At the r2SCAN level, the (112̄0) surface of TiCoAl₂ in #166 (5.5-Å-thick slab) shows a mean density of states in a window of roughly ±0.2 eV centred on E_F of 0.727 states/eV per atom, a spin polarization near the Fermi level of 2.73 % and a largest local magnetic moment (spin contribution) of 1.731 μ_B.
At the PBEsol level, a neutral V vacancy (14-fold site) in V4Cr in R-3m (35-atom cell) shows a mean density of states in a window of roughly ±0.4 eV centred on E_F of 1.358 states/eV per atom.